r²SCAN run on rutile TiO₂ [No. 136], potassium interstitial finished: Bader charge of the K atom (defect charge +1) = 0.78 e
r²SCAN run on 3C-SiC, potassium interstitial finished: Bader charge of the K atom (defect charge +1) = 0.55 e, Bader charge of the K atom (defect charge 0) = 0.54 e
r²SCAN run on β-Si₃N₄ [No. 176], potassium interstitial finished: Bader charge of the K atom (defect charge +1) = 0.74 e
r²SCAN run on cubic Y2O3 [Ia-3], K on Y's site, on the 8a site with 6 O neighbours at a mean 2.28 Å finished: Bader charge of the K atom (defect charge -2) = 0.79 e
r²SCAN run on B-Ta2O5 [C2/c], interstitial K finished: Bader charge of the K atom (defect charge +1) = 0.77 e, Bader charge of the K atom (defect charge 0) = 0.76 e
r²SCAN run on InAl7N8 [Cm], K on Al's site, an ordered alloy, on the 2a site with 4 N neighbours at a mean 1.91 Å finished: Bader charge of the K atom (defect charge -2) = 0.69 e
r²SCAN run on rutile SnO2 [P42/mnm], interstitial K finished: Bader charge of the K atom (defect charge +1) = 0.69 e
r2SCAN+rVV10 run on h-BN [P63/mmc], K on B's site (remark: this charge state isn't settled) finished: Bader charge of the K atom (defect charge +1) = 0.81 e, Bader charge of the K atom (defect charge 0) = 0.79 e
r²SCAN run on zinc-blende GaAs, potassium substitutional on gallium finished: Bader charge of the K atom (defect charge 0) = 0.72 e, Bader charge of the K atom (defect charge -1) = 0.71 e, Bader charge of the K atom (defect charge -2) = 0.70 e
r²SCAN run on orthorhombic ZrO₂ [No. 29], potassium interstitial (remark: this charge state isn't settled) finished: Bader charge of the K atom (defect charge -3) = 0.68 e
r²SCAN run on ferroelectric orthorhombic HfO₂, potassium substitutional on hafnium (remark: this charge state isn't settled) finished: Bader charge of the K atom (defect charge +3) = 0.83 e, Bader charge of the K atom (defect charge -1) = 0.82 e, Bader charge of the K atom (defect charge -3) = 0.79 e
r²SCAN run on sinoite (Si₂ON₂), potassium interstitial (remark: this charge state isn't settled; may be far off, from a poor partition) finished: Bader charge of the K atom (defect charge -1) = 0.77 e, Bader charge of the K atom (defect charge -2) = 0.79 e
r2SCAN+rVV10 run on 2H-MoS₂ [No. 194], potassium substitutional on molybdenum (remark: this charge state isn't settled) finished: Bader charge of the K atom (defect charge -1) = 0.64 e
r²SCAN run on zinc-blende GeSi [F-43m], interstitial K finished: Bader charge of the K atom (defect charge +1) = 0.53 e